First-principles data

low-density non-crystalline InGaZnO4 (mass density 5.53 g/cm³), O atom (bonded to 1 In and 2 Ga; 3.74 Å from the defect) at interstitial H (charge +1; as a hydroxyl; nearest metals Ga at 2.3 Å, Zn at 2.4 Å, Zn at 2.5 Å, Zn at 2.5 Å and Ga at 2.9 Å)
functional: r2SCAN meta-GGA
remark: not checked against measurements; a learned potential made the glass; without the cell's charged background, about 0.2 eV higher per unit of positive charge; with the core hole its sign may differ
ΔE_B(O 1s, initial state) with respect to the pristine-film O average: 0.21 eV
initial-state O 1s core-level binding energy shift relative to the same atom in the defect-free structure: 0.13 eV

a-Ga-Zn-O (cation ratio Ga:Zn = 1:1), O atom (bonded to 1 Ga and 2 Zn; to 2 Ga and 1 Zn without the defect; 3.01 Å from the defect) at interstitial H (charge -1; as a hydroxyl; nearest metals Zn at 2.4 Å, Zn at 2.4 Å, Zn at 2.5 Å, Zn at 2.6 Å and Ga at 2.7 Å)
functional: r2SCAN meta-GGA
remark: not checked against measurements; a learned potential made the glass; metals trap two of the electrons; includes a lasting rearrangement of the glass; without the cell's charged background, about 0.2 eV higher per unit of positive charge; with the core hole its sign may differ
ΔE_B(O 1s, initial state) with respect to the pristine-film O average: -0.74 eV
initial-state O 1s core-level binding energy shift relative to the same atom in the defect-free structure: -0.42 eV

amorphous In-Ga-Zn-O (In:Ga:Zn = 3:2:1), O atom (bonded to 2 In, 1 Ga and 1 Zn; to 2 In and 1 Ga without the defect; 3.47 Å from the defect) at an O vacancy holding two H (charge +2; as one H on metal and a hydroxyl; the missing O was bonded to 2 In, 1 Ga and 1 Zn; nearest metals Zn at 1.8 Å, Ga at 1.9 Å, In at 2.8 Å, In at 2.8 Å and In at 3.2 Å)
functional: r2SCAN meta-GGA
remark: not checked against measurements; a learned potential made the glass; without the cell's charged background, about 0.2 eV higher per unit of positive charge; with the core hole its sign may differ
ΔE_B(O 1s, initial state) with respect to the pristine-film O average: 0.51 eV
initial-state O 1s core-level binding energy shift relative to the same atom in the defect-free structure: 0.15 eV

amorphous In-Ga-Zn-O (In:Ga:Zn = 2:1:3), O atom (bonded to 2 In and 2 Zn; 2.82 Å from the defect) at an O vacancy holding two H (charge +2; as one H on metal and a hydroxyl; the missing O was bonded to 4 In; nearest metals In at 2.2 Å, In at 2.2 Å, In at 2.5 Å, Zn at 3.0 Å and In at 3.1 Å)
functional: r2SCAN meta-GGA
remark: not checked against measurements; a learned potential made the glass; includes a lasting rearrangement of the glass; without the cell's charged background, about 0.2 eV higher per unit of positive charge; with the core hole its sign may differ
ΔE_B(O 1s, initial state) with respect to the pristine-film O average: -0.06 eV
initial-state O 1s core-level binding energy shift relative to the same atom in the defect-free structure: -0.03 eV

a-In-Ga-O (cation ratio In:Ga = 1:2), O atom (bonded to 1 In and 2 Ga; 3.26 Å from the defect) at an O vacancy (charge 0; the missing O was bonded to 2 In and 1 Ga; nearest metals Ga at 1.6 Å, In at 1.7 Å, In at 2.7 Å, In at 2.9 Å and Ga at 3.4 Å)
functional: r2SCAN meta-GGA
remark: not checked against measurements; a learned potential made the glass; with the core hole its sign may differ
ΔE_B(O 1s, initial state) with respect to the pristine-film O average: -0.16 eV
initial-state O 1s core-level binding energy shift relative to the same atom in the defect-free structure: -0.08 eV

amorphous In-Ga-Zn oxide (In:Ga:Zn = 2:3:1), O atom (bonded to 2 In and 2 Zn; 3.97 Å from the defect) at an O vacancy (charge 0; the missing O was bonded to 2 In, 1 Ga and 1 Zn; nearest metals In at 1.9 Å, Ga at 2.2 Å, Zn at 2.4 Å, In at 2.8 Å and Ga at 3.5 Å)
functional: r2SCAN meta-GGA
remark: not checked against measurements; a learned potential made the glass; with the core hole its sign may differ
ΔE_B(O 1s, initial state) with respect to the pristine-film O average: -0.38 eV
initial-state O 1s core-level binding energy shift relative to the same atom in the defect-free structure: 0.03 eV

amorphous In-Ga oxide (In:Ga = 1:5), O atom (bonded to 3 Ga; 3.08 Å from the defect) at an O vacancy (charge 0; the missing O was bonded to 3 Ga; nearest metals Ga at 1.4 Å, Ga at 1.8 Å, Ga at 2.2 Å, Ga at 3.4 Å and Ga at 3.4 Å)
functional: r2SCAN meta-GGA
remark: not checked against measurements; a learned potential made the glass; with the core hole its sign may differ
ΔE_B(O 1s, initial state) with respect to the pristine-film O average: 0.24 eV
initial-state O 1s core-level binding energy shift relative to the same atom in the defect-free structure: -0.22 eV